formula & functional & remark & result \\
\hline
rhombohedral Sb (01$\bar{1}$5) deposited on monoclinic As$_{2}$Se$_{3}$ (010) & r2SCAN+rVV10 & - & minimum atom–atom distance between film and substrate 3.14 angstrom; interface dipole Δ -0.186 eV \\
Pb/InAlP$_{2}$ (110) Schottky contact & r²SCAN & - & interfacial energy 0.611 J/m² \\
trigonal Si$_{3}$N$_{4}$ (10$\bar{1}$0) deposited on cubic AgCl (100), coincidence cell 2 & r2SCAN+rVV10 & - & work of separation W$_{sep}$ 1.02 J/m²; minimum atom–atom distance between film and substrate 2.07 angstrom; interface dipole Δ -0.0833 eV \\
AlGaAs (Al content 25%)/In$_{0.4375}$Al$_{0.125}$Ga$_{0.4375}$P heterojunction, coherently strained to (001)-oriented GaAs & HSE06 + SOC & - & barrier height for electrons going from Al$_{0.25}$Ga$_{0.75}$As to In$_{0.4375}$Al$_{0.125}$Ga$_{0.4375}$P 0.110 eV; barrier height for holes going from Al$_{0.25}$Ga$_{0.75}$As to In$_{0.4375}$Al$_{0.125}$Ga$_{0.4375}$P 0.396 eV; calculated bandgap of Al$_{0.25}$Ga$_{0.75}$As 1.62 eV; calculated bandgap of In$_{0.4375}$Al$_{0.125}$Ga$_{0.4375}$P 2.13 eV \\
ZrO$_{2}$ (100) (polar orthorhombic hafnia type) with a Pd (111) overlayer & r2SCAN+rVV10 & - & interfacial separation 1.73 angstrom \\
F-43m AlP(110) on Fdd2 Au2O3(110), fit 2 & r2SCAN+rVV10 & - & minimum atom–atom distance between film and substrate 1.56 angstrom \\
monoclinic Ta$_{6}$S (100) deposited on cubic Cu (100), coincidence cell 3 & r2SCAN+rVV10 & - & work of separation W$_{sep}$ 3.24 J/m²; minimum atom–atom distance between film and substrate 2.34 angstrom; junction contact potential -0.662 eV \\
tetragonal Nb$_{4}$O$_{5}$ (100)/cubic C (111) & r2SCAN+rVV10 with HSE06 band edges & this method failed a lab check: a barrier's change between two metals on one substrate & electron Schottky barrier 3.97 eV; hole Schottky barrier 1.34 eV \\